DFT results

| crystal | symmetry | case | theory | result |
|---|---|---|---|---|
| HfNbV3Mo | R3m | spin-orbit: if heavy | Eliashberg theory (on r²SCAN's linear response, with PBEsol's spin-orbit correction) | clean-limit coherence length (r2SCAN, with any SOC correction) 24 nm; superconducting gap variation across the Fermi surface (r2SCAN, SOC-corrected where applicable) 42 %; λ × mean-squared phonon energy from r2SCAN (SOC correction included, if any) 376 meV² |
| WMo2Tc | Fm-3m | spin-orbit: if heavy | Eliashberg theory (on r²SCAN's linear response, with PBEsol's spin-orbit correction) | clean-limit coherence length (r2SCAN, with any SOC correction) 17 nm; superconducting gap variation across the Fermi surface (r2SCAN, SOC-corrected where applicable) 33 %; λ × mean-squared phonon energy from r2SCAN (SOC correction included, if any) 473 meV² |
| Pt$_2$Te$_3$ | P6$_3$/mmc | spin-orbit: if heavy | Eliashberg theory (on r²SCAN's linear response, with PBEsol's spin-orbit correction) | clean-limit coherence length (r2SCAN, with any SOC correction) 139 nm; superconducting gap variation across the Fermi surface (r2SCAN, SOC-corrected where applicable) 33 %; λ × mean-squared phonon energy from r2SCAN (SOC correction included, if any) 83 meV² |
| YAu$_2$Al$_2$ | P4/nmm | spin-orbit: if heavy | Eliashberg theory (on r²SCAN's linear response, with PBEsol's spin-orbit correction) | clean-limit coherence length (r2SCAN, with any SOC correction) 1419 nm; λ × mean-squared phonon energy from r2SCAN (SOC correction included, if any) 140 meV² |
| silicon telluride (Si$_2$Te$_3$) | R$\bar{3}$m | spin-orbit: if heavy | Eliashberg theory (on r²SCAN's linear response, with PBEsol's spin-orbit correction) | clean-limit coherence length (r2SCAN, with any SOC correction) 89 nm; superconducting gap variation across the Fermi surface (r2SCAN, SOC-corrected where applicable) 24 %; λ × mean-squared phonon energy from r2SCAN (SOC correction included, if any) 171 meV² |
| In$_3$GeTe$_4$ | R$\bar{3}$m | spin-orbit: if heavy | Eliashberg theory (on r²SCAN's linear response, with PBEsol's spin-orbit correction) | clean-limit coherence length (r2SCAN, with any SOC correction) 49 nm; superconducting gap variation across the Fermi surface (r2SCAN, SOC-corrected where applicable) 19 %; λ × mean-squared phonon energy from r2SCAN (SOC correction included, if any) 89 meV² |
| TaNb$_4$C$_5$ | I4/m | spin-orbit: if heavy | Eliashberg theory (on r²SCAN's linear response, with PBEsol's spin-orbit correction) | clean-limit coherence length (r2SCAN, with any SOC correction) 34 nm; superconducting gap variation across the Fermi surface (r2SCAN, SOC-corrected where applicable) 26 %; λ × mean-squared phonon energy from r2SCAN (SOC correction included, if any) 1330 meV² |
| YPtSi3 | I4mm | spin-orbit: if heavy | Eliashberg theory (on r²SCAN's linear response, with PBEsol's spin-orbit correction) | clean-limit coherence length (r2SCAN, with any SOC correction) 95 nm; superconducting gap variation across the Fermi surface (r2SCAN, SOC-corrected where applicable) 56 %; λ × mean-squared phonon energy from r2SCAN (SOC correction included, if any) 374 meV² |
| Ba$_2$PbBi$_2$ | Immm | spin-orbit: if heavy | Eliashberg theory (on r²SCAN's linear response, with PBEsol's spin-orbit correction) | clean-limit coherence length (r2SCAN, with any SOC correction) 283 nm; λ × mean-squared phonon energy from r2SCAN (SOC correction included, if any) 30 meV² |
| HfTiN$_2$ | P4/mmm | spin-orbit: if heavy | Eliashberg theory (on r²SCAN's linear response, with PBEsol's spin-orbit correction) | clean-limit coherence length (r2SCAN, with any SOC correction) 31 nm; superconducting gap variation across the Fermi surface (r2SCAN, SOC-corrected where applicable) 65 %; λ × mean-squared phonon energy from r2SCAN (SOC correction included, if any) 1093 meV² |
| ScPt$_2$Al | P6$_3$/mmc | spin-orbit: if heavy | Eliashberg theory (on r²SCAN's linear response, with PBEsol's spin-orbit correction) | clean-limit coherence length (r2SCAN, with any SOC correction) 564 nm; λ × mean-squared phonon energy from r2SCAN (SOC correction included, if any) 176 meV² |
| lutetium nickel borocarbide (LuNi$_2$B$_2$C) | I4/mmm | spin-orbit: if heavy | Eliashberg theory (on r²SCAN's linear response, with PBEsol's spin-orbit correction) | clean-limit coherence length (r2SCAN, with any SOC correction) 11 nm; superconducting gap variation across the Fermi surface (r2SCAN, SOC-corrected where applicable) 81 %; λ × mean-squared phonon energy from r2SCAN (SOC correction included, if any) 1652 meV² |
| BaIrSi$_3$ | I4mm | spin-orbit: if heavy | Eliashberg theory (on r²SCAN's linear response, with PBEsol's spin-orbit correction) | clean-limit coherence length (r2SCAN, with any SOC correction) 352 nm; λ × mean-squared phonon energy from r2SCAN (SOC correction included, if any) 296 meV² |
| Nb$_2$NiTe$_6$ | C2/m | spin-orbit: if heavy | Eliashberg theory (on r²SCAN's linear response, with PBEsol's spin-orbit correction) | clean-limit coherence length (r2SCAN, with any SOC correction) 317 nm; λ × mean-squared phonon energy from r2SCAN (SOC correction included, if any) 113 meV² |
| Nb$_3$W | P4/mmm | spin-orbit: if heavy | Eliashberg theory (on r²SCAN's linear response, with PBEsol's spin-orbit correction) | clean-limit coherence length (r2SCAN, with any SOC correction) 32 nm; superconducting gap variation across the Fermi surface (r2SCAN, SOC-corrected where applicable) 43 %; λ × mean-squared phonon energy from r2SCAN (SOC correction included, if any) 312 meV² |
| Hf$_4$MoN$_2$ | I4/mmm | spin-orbit: if heavy | Eliashberg theory (on r²SCAN's linear response, with PBEsol's spin-orbit correction) | clean-limit coherence length (r2SCAN, with any SOC correction) 10 nm; superconducting gap variation across the Fermi surface (r2SCAN, SOC-corrected where applicable) 79 %; λ × mean-squared phonon energy from r2SCAN (SOC correction included, if any) 518 meV² |